r2SCAN predicts that La$_{3}$Pt$_{2}$Zn$_{2}$Si$_{4}$ in Immm has an E$_{f}$ of -0.96 eV atom⁻¹. r2SCAN gives TlInMo$_{2}$O$_{8}$ in Pnma an E$_{f}$ of -1.96 eV atom⁻¹. r²SCAN+U+rVV10 predicts that LiFeI4 in P-42c has an E$_{f}$ of -0.61 eV atom⁻¹. r2SCAN predicts that Ca$_{2}$Cu$_{17}$ in R-3m has an E$_{f}$ of -0.06 eV atom⁻¹. r²SCAN+rVV10 gives Rb3Dy2BiTe6 in C2/m an E$_{f}$ of -1.34 eV atom⁻¹. r2SCAN gives Ba$_{2}$Pd$_{6}$InGe in C2/m an E$_{f}$ of -0.62 eV atom⁻¹. r²SCAN+rVV10 predicts that C$_{18}$H$_{14}$Cl$_{2}$PdS$_{2}$ in P-1 has an E$_{f}$ of -0.04 eV atom⁻¹. r2SCAN gives BaNi$_{2}$Sn$_{2}$ in P4/nmm an E$_{f}$ of -0.36 eV atom⁻¹. r2SCAN predicts that MnFe$_{2}$Co$_{3}$ in P4/mmm has an E$_{f}$ of -0.23 eV atom⁻¹. r²SCAN+U gives SrCa$_{5}$Mn$_{4}$Ga$_{2}$O$_{16}$ in Pm an E$_{f}$ of -2.64 eV atom⁻¹. r2SCAN predicts that Mo$_{5}$CrGa$_{2}$ in P-4m2 has an E$_{f}$ of -0.11 eV atom⁻¹. r2SCAN predicts that Fr3TlF6 in P21/c has an E$_{f}$ of -2.60 eV atom⁻¹. r2SCAN predicts that La$_{2}$CuGa$_{3}$ in P-6m2 has an E$_{f}$ of -0.64 eV atom⁻¹. r2SCAN gives Mg6Ir11B5 in Pmm2 an E$_{f}$ of -0.50 eV atom⁻¹. r2SCAN predicts that Zr$_{3}$CBiN in P-3m1 has an E$_{f}$ of -1.07 eV atom⁻¹. r2SCAN predicts that SrRhIr$_{2}$Ga$_{4}$ in R-3m has an E$_{f}$ of -0.60 eV atom⁻¹. r2SCAN gives YCrIn5 in P4/mmm an E$_{f}$ of -0.29 eV atom⁻¹. r²SCAN+rVV10 gives BaSr$_{3}$Pt in Pmn2$_{1}$ an E$_{f}$ of -0.43 eV atom⁻¹. r2SCAN gives NaRh(CO$_{3}$)$_{2}$ in R-3 an E$_{f}$ of -1.47 eV atom⁻¹. r2SCAN gives BaAu in Pm-3m an E$_{f}$ of -0.76 eV atom⁻¹. r2SCAN predicts that VPd$_{6}$Cu in P4/mmm has an E$_{f}$ of -0.19 eV atom⁻¹. r²SCAN+rVV10 gives rhombohedral K₃Pm₃US₈ in R-3m an E$_{f}$ of -2.07 eV atom⁻¹. r2SCAN predicts that TaMoIr6 in P-6m2 has an E$_{f}$ of -0.55 eV atom⁻¹. r2SCAN predicts that Ag3Mn3VSe8 in R-3m has an E$_{f}$ of -0.58 eV atom⁻¹. r2SCAN gives monoclinic P4 Sc2 Ti1 Zr1 in #10 an E$_{f}$ of -1.53 eV atom⁻¹. r2SCAN gives BaRh6Ge3Si in P-6m2 an E$_{f}$ of -0.71 eV atom⁻¹. r²SCAN+U+rVV10 predicts that TlCrGe2Cl8 in P-3 has an E$_{f}$ of -1.09 eV atom⁻¹. r2SCAN gives Ca$_{2}$YNbO$_{6}$ in C2/m an E$_{f}$ of -3.36 eV atom⁻¹. r²SCAN+rVV10 predicts that Cs$_{4}$ZnS$_{3}$ in P2$_{1}$/c has an E$_{f}$ of -1.28 eV atom⁻¹. r2SCAN gives Ac$_{2}$(CN$_{2}$)S$_{2}$ in C2/m an E$_{f}$ of -1.73 eV atom⁻¹. r2SCAN gives Pd$_{14}$AgZn in Amm2 an E$_{f}$ of -0.07 eV atom⁻¹. r²SCAN+U predicts that ZnNiF$_{4}$ in P-1 has an E$_{f}$ of -2.36 eV atom⁻¹.